trigonal Br6Na3Sc [#163] by r2SCAN -> lattice thermal conductivity along a at 300 K by the Boltzmann equation in r2SCAN 0.46 W/(m K), lattice thermal conductivity along b at 300 K by the Boltzmann equation in r2SCAN 0.46 W/(m K), lattice thermal conductivity along c at 300 K by the Boltzmann equation in r2SCAN 0.58 W/(m K), free path beyond which half of the heat is carried at 300 K by the Boltzmann equation in r2SCAN 12.1 nm, mean lattice thermal conductivity with one isotope of each element at 300 K by the Boltzmann equation in r2SCAN 0.50 W/(m K), share of the heat-carrying phonons' scattering that is by four-phonon collisions at 300 K by the Boltzmann equation in r2SCAN 17.0 %